{"compound": "dissociation of adsorbed SiHI into SiI* and H* on Si-terminated TaSi2(10-12)", "method": "rev-vdW-DF2", "remark": "not checked against measurements", "ΔE_r (each adsorbed species calculated separately) [eV]": -0.29}
{"compound": "the reaction Mo(NH2)I* + H* → Mo(NH2)* + HI* on Mo/N-terminated β-Mo2N(001)", "method": "rev-vdW-DF2", "remark": "this method puts whole depositions too far uphill; the program warned about an electronic state", "ΔE_r (each adsorbed species calculated separately) [eV]": 2.48}
{"compound": "surface reaction CH3CHC(O)CHCCHCHCH(ads) + O(ads) → CH3CHC(O)CHCCHCHC(ads) + OH(ads) on Ru(0001)", "method": "r2SCAN+rVV10//rev-vdW-DF2", "remark": "not checked against measurements", "ΔE_r (each adsorbed species calculated separately) [eV]": 0.42}
{"compound": "amorphous SiO2 with 4.1 OH/nm²", "system": "reaction O-H* + MoOCl4 → O-MoOCl3* + HCl at a full inhibitor layer of ethanol (bound by EtOH + OH* → C2H5O* + H2O; 3.4 per nm²), less one molecule per cell,, simulation cell cross-section 1.45 nm²", "method": "ωB97M-V//r2SCAN+rVV10", "remark": "not checked against measurements; one patch of a glass that a learned potential made; the slab has a lower form", "ΔE, separated reactants → adsorbed products [eV]": -0.41}
{"compound": "W(110) + 8.0 F nm⁻² (terrace)", "system": "etch step *WF5 + *F → WF6(g) (the W is an adatom, and takes F from the terrace), 1.13 nm^2 surface supercell", "method": "rev-vdW-DF2//r2SCAN+rVV10", "remark": "not checked against measurements", "ΔE_rxn (to separated products) [eV]": 2.55, "reaction energy to the adsorbed products, before desorption [eV]": 1.47, "desorption energy of the volatile product [eV]": 1.08}
{"compound": "amorphous HfO2 with 6.7 OH/nm²", "system": "reaction [C6H5N]H* + Hf(NMe2)4 → [C6H5N]Hf(NMe2)3* + HNMe2 (Hf(NMe2)4 = tetrakis(dimethylamido)hafnium) at a full inhibitor layer of aniline (bound by aniline + OH* → C6H6N* + H2O; 4.2 per nm²), simulation cell cross-section 1.19 nm²", "method": "HSE06-D3(BJ)//r2SCAN+rVV10", "remark": "not checked against measurements; one patch of a glass that a learned potential made", "reaction energy from the separated reactants to the separated products [eV]": 1.12}
{"compound": "the reaction CH3CHCH2* → CH3CHCH* + H* on Mo(321)", "method": "optB88-vdW//rev-vdW-DF2", "remark": "not checked against measurements", "ΔE_r (each adsorbed species calculated separately) [eV]": -0.37}
{"compound": "β-Si3N4(0001) with NH2 and NH coverages of 6.0 and 6.0 nm⁻²", "system": "etch step (*N)2(*NH)SiF + HCl(g) + NH3(g) → (*N)2SiClF···*NH2 + NH3(g) (HCl adding across the Si-N back bond (to *NH), with NH3 as the proton's relay), supercell cross-section 1.50 nm²", "method": "r2SCAN+rVV10", "remark": "not checked against measurements", "reaction energy from separated reactants to separated products [eV]": 0.75, "energy change on forming the adsorbed products from the separated reactants [eV]": 0.31, "desorption energy E_des of the volatile product [eV]": 0.44}
{"compound": "dissociation of adsorbed CH3CH2CHC into CH3CHCHC* and H* on Si-terminated CoSi2(111)", "method": "RPBE//rev-vdW-DF2", "remark": "not checked against measurements", "ΔE_r (each adsorbed species calculated separately) [eV]": 0.28}
{"compound": "H-terminated Si(100)-(2×1), one H per surface dimer atom", "system": "reaction Mo(MeCp)(CO)2(NO) → Mo(MeCp)(CO)(NO)* + CO (Mo(MeCp)(CO)2(NO) = dicarbonyl(methylcyclopentadienyl)(nitrosyl)molybdenum), simulation cell cross-section 1.18 nm²", "method": "ωB97M-V//r2SCAN+rVV10", "remark": "not checked against measurements", "ΔE, separated reactants → adsorbed products [eV]": -0.13, "reaction energy from the separated reactants to the separated products [eV]": 0.01, "E_des of the gaseous product [eV]": 0.14}
{"compound": "hydroxylated In2O3 (bixbyite) (111), 3.4 bridging OH/nm^2", "system": "reaction O-H* + HfCl4 → O-HfCl3* + HCl (first ligand exchange), periodic surface cell, 1.78 nm²", "method": "HSE06-D3(BJ)//r2SCAN+rVV10", "remark": "not checked against measurements; other bonds change too", "reaction energy from separated reactants to separated products [eV]": -1.23, "pre-desorption reaction energy, from separated reactants to adsorbed products [eV]": -1.55, "desorption energy of the gas-phase product [eV]": 0.32}
{"compound": "the reaction chain-C6* → CCCC* + C2* on Ru/Si-terminated CsCl-type RuSi(110)", "system": "chain-C6: a chain of bare carbon atoms", "method": "rev-vdW-DF2", "remark": "not checked against measurements; the surface itself rearranges", "ΔE_r (each adsorbed species calculated separately) [eV]": 0.89}
{"compound": "bare (0001) face of cobalt", "system": "reaction HfCl4 → HfCl3* + Cl* at a full inhibitor layer of 3-hexyne (bound by hexyne → C6H9* + ½ H2; 3.4 per nm²), less one molecule per cell,, simulation cell cross-section 1.47 nm²", "method": "r2SCAN+rVV10", "remark": "not checked against measurements", "ΔE, separated reactants → adsorbed products [eV]": -0.88}
{"compound": "the reaction C2H4* + O* → CH2CH* + OH* on Rh(111)", "method": "rev-vdW-DF2", "remark": "not checked against measurements", "ΔE_r (each adsorbed species calculated separately) [eV]": 0.21}
{"compound": "SiBrCH3* → CH3* + SiBr* on Si-terminated Mo3Si(110)", "method": "r2SCAN+rVV10//rev-vdW-DF2", "remark": "not checked against measurements", "ΔE_r (each adsorbed species calculated separately) [eV]": 0.29}
{"compound": "the reaction CCC* → C2* + C* on Si-terminated tetragonal MoSi2(112)", "method": "RPBE//rev-vdW-DF2", "remark": "not checked against measurements; the surface itself rearranges", "ΔE_r (each adsorbed species calculated separately) [eV]": 1.15}